Simulation summary

1. amorphous InGaZnO4 with a low mass density of 5.24 g cm⁻³, O atom (bonded to 2 In, 1 Ga and 1 Zn; 3.29 Å from the defect) at an O vacancy holding one H (charge +1; as H on metal; the missing O was bonded to 1 In, 1 Ga and 1 Zn; nearest metals Zn at 1.9 Å, In at 2.2 Å, Zn at 2.7 Å, Ga at 2.9 Å and In at 3.2 Å): LAK on r²SCAN geometries (remark: such values missed their lab check; a learned potential made the glass) oxygen-17 quadrupolar coupling C_Q -2.59 MHz